a Ge dangling bond back-bonded to three Ge atoms near the GeO2/Ge(001) interface (1.5 Å into the Ge from interface 2, total charge 0, reaction: Ge-H + HF → Ge-F + H2) was studied in RPBE (remark: one path at one site in one model; not checked against measurements), where its saddle-point energy measured from the neutral passivated site and a gas-phase HF molecule at infinite separation equals 1.98 eV, its product-state energy referenced to the isolated neutral passivated defect and gaseous HF equals 0.46 eV and its reaction energy for infinitely separated reactants and products equals -0.08 eV.
an As dangling bond backed by one As atom, one Ga atom and one In atom near the Al2O3 interface with the As-terminated (001) face of In0.5Ga0.5As (1.4 Å into the In0.5Ga0.5As from interface 2, the lower As-terminated (001) face of In0.5Ga0.5As against Al2O3, total charge 0, reaction: among the atoms of As-H + HF, a step that breaks As-H, As-H and Al-F and forms As-F and H-H) was studied in r2SCAN+rVV10 (remark: one path at one site in one model; a more direct path may be much lower; more than one step, with one saddle converged; not checked against measurements), where its saddle-point energy measured from the neutral passivated site and a gas-phase HF molecule at infinite separation equals 0.30 eV.
threefold-coordinated Ge atom bonded to two Ge and one O, close to the HfO2/Ge(001) interface (0.4 Å into the Ge from interface 2, the lower (001) face of Ge against HfO2, total charge 0, reaction: among the atoms of Ge-H + HF, a step that breaks Ge-H, O-Hf, Hf-O, O-H and Hf-F and forms Ge-F, Hf-O and H-H) was studied in HSE06 hybrid DFT (remark: one path at one site in one model; a more direct path may be much lower; an end point may not be fully relaxed; may include a change elsewhere in the stack; more than one step, with one saddle converged; not checked against measurements), where its saddle-point energy measured from the neutral passivated site and a gas-phase HF molecule at infinite separation equals 0.50 eV.